Computed values

According to SevenNet-l3i5 (machine-learned potential), LaPtGe2Sn in I4mm has an incompressibility of 87 GPa.
At the DFT-PBEsol level, SrMgBiH in P4/nmm shows an incompressibility of 36 GPa.
At the DFT-r2SCAN level, Zn2AgCa in R3m shows an ab-plane ρ × λ of 8.959 10⁻¹⁶ Ω m² and a ρ × λ parallel to the c axis of 18.27 10⁻¹⁶ Ω m².
At the PET-OMat-S (machine-learned potential) level, Ni2Ag2AsP in P4mm shows an elastic constant C44 of 3.36 GPa and a ν (Hill average) of 0.452.
According to DFT-r2SCAN, Mg2Zn2S3Se in P3m1 (+2% uniaxial strain along [11-20]) has a frequency of the lowest Γ-point optical mode (negative values denote imaginary frequencies) of 43.27 cm^-1, a mean electronic dielectric constant ε∞ of 4.740 and a zero-frequency electronic refractive index (directional average) of 2.177.
At the DFT-PBEsol level, AuZr2Y in P4mm shows a frequency of the lowest Γ-point optical mode (negative values denote imaginary frequencies) of 83.52 cm^-1, a phonon-induced electrical resistivity parallel to the basal plane at room temperature of 88.84 μΩ-cm, a phonon-limited resistivity along the c axis at room temperature of 125.9 μΩ-cm, an electron-phonon coupling constant λ of 1.388 and an electronic mean free path at room temperature of 1.972 nm.
At the DFT (LDA) level, NaBrF2 in P6_3/mmc shows an average volume per atom of 16.8 Å³ per atom.
According to MACE-MPA-0 (machine-learned potential), RhHfP in P-62m has an incompressibility of 186 GPa.